| compound | space group | system | method | remark | result |
|---|---|---|---|---|---|
| normal spinel magnesium aluminum oxide | - | Si interstitial | HSE06 | - | shortest Si–O separation, defect charge +2 1.68 Å; shortest Si–O separation, defect charge 0 1.66 Å; shortest Si–O separation, defect charge -1 1.69 Å; shortest Si–O separation, defect charge -2 1.75 Å |
| cubic lanthana | Ia-3, cubic | substitutional Si impurity at the O site | HSE06 | this charge state isn't settled | shortest Si–O separation, defect charge +3 1.69 Å; off-center distance of the Si dopant, charge state +3 2.62 Å; shortest Si–O separation, defect charge 0 1.81 Å; off-center distance of the Si dopant, charge state 0 1.74 Å; shortest Si–La separation, defect charge -2 2.72 Å; off-center distance of the Si dopant, charge state -2 1.02 Å |